In the lab, SiO2 (amorphous) shows a mean surface energy of 0.259 J/m² (296 K, heat of solution).
Task: estimate the r²SCAN result for the (201) surface of monoclinic tridymite (SiO2) (Cc) (remark: may be polar).
Answer: surface energy γ 2.40 J/m2

Task: estimate the HSE result for Al6WO12 (R-3, No. 148).
Answer: calculated min. direct gap 4.56 eV, calculated Eg^SOC 4.24 eV, calculated density 5.31 g/cm^3 and E_compound − E_competing phases 46 meV/atom

Task: estimate the r²SCAN result for NaAlO2 (sodium aluminate) (Pbca, No. 61).
Answer: cell volume per atom 12.0 Å³ per atom

Q: What does r²SCAN give for NdAg3As (P4/nmm, No. 129) (spin-paired calculation)?
A: The cell volume per atom is 22.1 Å³ per atom.